A (100)-oriented surface of As2Ga3P (I-4m2, tetragonal) (film thickness 10.0 Å) was studied in r2SCAN+rVV10, where its surface formation energy equals 0.92 J m-2.